First-principles data

transition-state theory on optB88-vdW//r2SCAN+rVV10 (no better than guessing on published processes) gives the initial uptake of tricarbonyl(trimethylenemethane)ruthenium after the inhibitor bis(dimethylamino)dimethylsilane (100 Pa; a full layer wherever it stays) on TiN(111), with a full layer of O in the places of the next N, and H on one O in three versus methylated amorphous SiO2 (a model of SiOCH), with 2.8 Si-CH3 and 1.4 OH per nm² (precursor partial pressure 10 Pa) (remark: r2SCAN+rVV10 missed its lab check on sticking probabilities; first steps on ideal surfaces, not a film's selectivity; one patch of a glass that a learned potential made; the limits are for a further step that takes 1 s or no time; the slab may have a lower form; this approach missed its lab check on selectivity; uptake on SiOCH may be too high; uptake on oxidised TiN is rough) a lower bound of log10 of the oxidized-TiN-to-SiOCH uptake-rate ratio at 150 °C of 4.6, a lower bound of log10 of the oxidized-TiN-to-SiOCH uptake-rate ratio at 250 °C of 3.6, a lower bound of log10 of the oxidized-TiN-to-SiOCH uptake-rate ratio at 350 °C of 1.3, a log10 of the oxidized-TiN/SiOCH uptake rate ratio, upper limit, at 150 °C of 6.9, a log10 of the oxidized-TiN/SiOCH uptake rate ratio, upper limit, at 250 °C of 5.4 and a log10 of the oxidized-TiN/SiOCH uptake rate ratio, upper limit, at 350 °C of 4.7.